{"formula": "clean Cu(111) single-crystal surface", "case": "ordered monolayer of the thiol C6H5F9S (R-SH → RS* + ½ H2, R = 1H,1H,2H,2H-perfluorohexyl), packing density 3.64 molecules/nm², 2 per supercell", "xc": "BEEF-vdW on rev-vdW-DF2 geometries", "remark": "this kind of calculation missed its lab check; without the metal adatoms that real thiolates bind; such changes were mostly too negative", "ΔΦ [eV]": 0.44}
{"formula": "the gas-phase dissociation IrMe(CO)4⁻ → Ir(CO)4 + CH3⁻", "xc": "ωB97M-V//ωB97X-D3(BJ)", "remark": "not checked against measurements", "dissociation energy (T = 0 K) [eV]": 2.75}